First-principles data

formula; space group; functional; result
K4Ta2S11; P-1, No. 2; r2SCAN+rVV10; V/N 26.1 Å³/atom
Sr2Rh4Bi3; Cmce; r²SCAN; "main component Vzz of the EFG tensor at Sr 4.09 ×10²¹ V/m²; (Vxx − Vyy)/Vzz at the Sr site 0.17; modulus of the strontium nuclear quadrupole coupling e²Qq/h 30.2 MHz; highest ν_NQR(Sr) 5.02 MHz"